DFT results

Ni₂WO₅ in P1̄, #2
functional: r²SCAN+U
mean atomic volume: 11 A^3/atom

Cs₂BeO₂ in I4/mmm, #139
functional: r2SCAN meta-GGA
crystal density: 4.18 g/cm^3
energy of cohesion: 4.03 eV per atom

YC in Pbam, #55
functional: r²SCAN+rVV10
crystal density: 4.85 g/cm^3
formation energy with respect to competing phases: 7 meV/atom
energy of cohesion: 6.50 eV per atom
D(EF): 0.31 per eV per atom

Rh₂Al₂Bi in P3̄m1, #164
functional: r²SCAN+rVV10
crystal density: 8.83 g/cm^3
formation energy with respect to competing phases: 40 meV/atom
energy of cohesion: 5.22 eV per atom
D(EF): 0.21 per eV per atom

Hf5NbC6 in C2/m
functional: r2SCAN meta-GGA
formation energy: -1.0 eV per atom

Sr₂CdO₂I₂ in P2₁/c, #14
functional: r²SCAN+rVV10
K0: 48 GPa

PbGe₃Se₄ in Pm3̄m, #221
functional: r²SCAN+rVV10
formation energy: -0.2 eV per atom

Cu₅Si₃ in P2₁/m, #11
functional: r2SCAN meta-GGA
crystal density: 6.42 g/cm^3
formation energy with respect to competing phases: 60 meV/atom
energy of cohesion: 4.19 eV per atom
D(EF): 0.24 per eV per atom

RbKBa5MgFe4W2O19 in P63mc
functional: r2SCAN meta-GGA
mean atomic volume: 15 A^3/atom

Zn₄Sn₅Bi₆Te in F4̄3m, #216
functional: r²SCAN+rVV10
formation energy: 0.0 eV per atom

ScVAsSe₂ in P2/m, #10
functional: r²SCAN+rVV10
formation energy: -1.3 eV per atom

Al2MoO6 in R3
functional: r2SCAN meta-GGA
formation energy: -2.6 eV per atom

Zr3Fe2CoO in Fd-3m
functional: r2SCAN meta-GGA
net magnetization: 0.8 μB/atom

Mg₃Pd₃Bi₄ in R3m, #160, no spin
functional: r²SCAN+rVV10
calculated band gap: 0.0 eV

Be4SiC3 in R-3m
functional: r2SCAN meta-GGA
mean atomic volume: 7 A^3/atom

ScZrTa₃Os₅ in R3m, #160
functional: r2SCAN meta-GGA
formation energy: -0.5 eV per atom